Computed values

Task: estimate the r2SCAN result for a Ga atom (bonded to 5 O; 3.81 Å from the defect) at interstitial H (charge -1; as a hydroxyl; nearest metals In at 2.6 Å, Ga at 2.8 Å, In at 2.9 Å, Ga at 3.0 Å and In at 3.1 Å) in amorphous InGaZnO_x (In/Ga/Zn molar ratio 2/3/1) (remark: such values missed their lab check; a learned potential made the glass; metals trap two of the electrons, and in HSE06 such forms are almost never as stable as charge +1; includes a lasting rearrangement of the glass).
Answer: ⁷¹Ga C_Q 9.6 MHz and quadrupolar asymmetry parameter η_Q 0.61

Q: What does HSE06 on r2SCAN geometries give for a Ga atom (bonded to 4 O at 1.83 to 1.92 Å) in amorphous Ga-Zn-O with Ga:Zn = 1:2 (melt-quench model no. 3, without defects) (remark: such values missed their lab check; a learned potential made the glass)?
A: The ⁷¹Ga C_Q is 12.0 MHz.

Task: estimate the r2SCAN result for a Ga atom (bonded to 5 O; 3.60 Å from the defect) at an O vacancy (charge +2; the missing O was bonded to 2 In and 1 Ga; nearest metals Ga at 2.0 Å, In at 2.0 Å, In at 2.5 Å, In at 3.4 Å and In at 3.4 Å) in amorphous In-Ga oxide (In:Ga = 2:1) (remark: such values missed their lab check; a learned potential made the glass).
Answer: ⁷¹Ga C_Q 14.7 MHz and quadrupolar asymmetry parameter η_Q 0.74

Q: What does LAK on r2SCAN geometries give for a Ga atom (bonded to 4 O; 2.57 Å from the defect) at interstitial H (charge -1; as a hydroxyl; nearest metals Ga at 2.6 Å, In at 2.7 Å, Ga at 2.8 Å, Ga at 2.9 Å and Ga at 3.2 Å) in amorphous In-Ga-O with In:Ga = 1:5 (remark: such values missed their lab check; a learned potential made the glass; metals trap two of the electrons, and in HSE06 such forms are almost never as stable as charge +1; includes a lasting rearrangement of the glass)?
A: The ⁷¹Ga C_Q is -12.9 MHz.

Q: What does r2SCAN give for a Ga atom (bonded to 4 O; 2.43 Å from the defect) at interstitial H (charge +1; as a hydroxyl; nearest metals Ga at 2.4 Å, Ga at 2.5 Å, Ga at 2.5 Å, Ga at 2.6 Å and In at 3.2 Å) in amorphous In-Ga-O with In:Ga = 1:1 (remark: such values missed their lab check; a learned potential made the glass)?
A: The ⁷¹Ga C_Q is 27.3 MHz and the quadrupolar asymmetry parameter η_Q is 0.32.

Task: estimate the LAK on r2SCAN geometries result for a Ga atom (with a share of the trapped electrons; neighbours O at 1.84, 1.89 and 1.91 Å; nearest metal In at 2.70 Å; 1.37 Å from the defect) at an O vacancy with one H 3.8 Å away (charge -1; as H on metal; the missing O was bonded to 3 Ga; the metals nearest to the vacant site are Ga at 1.4 Å, In at 2.1 Å, Zn at 2.4 Å, Ga at 3.3 Å and Ga at 3.4 Å) in amorphous In-Ga-Zn oxide (In:Ga:Zn = 1:3:2) (remark: such values missed their lab check; a learned potential made the glass; metals trap two of the electrons, and in HSE06 such forms are almost never as stable as charge +1).
Answer: ⁷¹Ga C_Q 15.1 MHz and quadrupolar asymmetry parameter η_Q 0.69

Task: estimate the r2SCAN result for a Ga atom (bonded to 4 O; 3.76 Å from the defect) at interstitial H (charge +1; as a hydroxyl; nearest metals Zn at 2.3 Å, Zn at 2.4 Å, Zn at 2.4 Å, Ga at 2.6 Å and Zn at 3.1 Å) in amorphous Ga-Zn-O with Ga:Zn = 1:5 (remark: such values missed their lab check; a learned potential made the glass; includes a lasting rearrangement of the glass).
Answer: ⁷¹Ga C_Q 19.8 MHz and quadrupolar asymmetry parameter η_Q 0.34

Q: What does LAK on r2SCAN geometries give for a Ga atom (bonded to 5 O; 3.17 Å from the defect) at interstitial H (charge +1; as a hydroxyl; nearest metals Ga at 2.4 Å, Ga at 2.5 Å, Zn at 2.9 Å, In at 3.1 Å and Ga at 3.2 Å) in amorphous InGaZnO_x (In/Ga/Zn molar ratio 1/2/1) (remark: such values missed their lab check; a learned potential made the glass)?
A: The ⁷¹Ga C_Q is -21.6 MHz.

Task: estimate the HSE06 on r2SCAN geometries result for a Ga atom (with a share of the trapped electrons; neighbours O at 1.85, 1.90 and 1.96 Å; nearest metal In at 2.70 Å; 1.51 Å from the defect) at an O vacancy (charge 0; the missing O was bonded to 1 In and 2 Ga; nearest metals Ga at 1.5 Å, In at 1.9 Å, Ga at 2.4 Å, In at 3.2 Å and Ga at 3.6 Å) in amorphous In-Ga-O with In:Ga = 1:2 (remark: such values missed their lab check; a learned potential made the glass; the sign means little, as η is near 1).
Answer: ⁷¹Ga C_Q 15.8 MHz and quadrupolar asymmetry parameter η_Q 0.96

Task: estimate the r2SCAN result for a Ga atom (bonded to 4 O; 3.36 Å from the defect) at an O vacancy (charge +2; the missing O was bonded to 4 Ga; nearest metals Ga at 2.1 Å, Ga at 2.2 Å, Ga at 2.3 Å, Ga at 2.5 Å and Ga at 3.4 Å) in amorphous-phase Ga2O3 (remark: such values missed their lab check; a learned potential made the glass).
Answer: ⁷¹Ga C_Q 12.8 MHz and quadrupolar asymmetry parameter η_Q 0.65

Q: What does r2SCAN give for a Ga atom (bonded to 4 O; 3.53 Å from the defect) at interstitial H (charge +1; as a hydroxyl; nearest metals Ga at 2.2 Å, In at 2.6 Å, In at 2.6 Å, In at 2.7 Å and In at 2.7 Å) in amorphous In-Ga oxide (In:Ga = 3:1) (remark: such values missed their lab check; a learned potential made the glass; the sign means little, as η is near 1)?
A: The ⁷¹Ga C_Q is -8.9 MHz and the quadrupolar asymmetry parameter η_Q is 0.93.

Task: estimate the HSE06 on r2SCAN geometries result for a Ga atom (bonded to 6 O at 1.84 to 2.12 Å) in amorphous InGaZnO_x (In/Ga/Zn molar ratio 1/4/1) (melt-quench model no. 8, without defects) (remark: such values missed their lab check; a learned potential made the glass).
Answer: ⁷¹Ga C_Q -27.0 MHz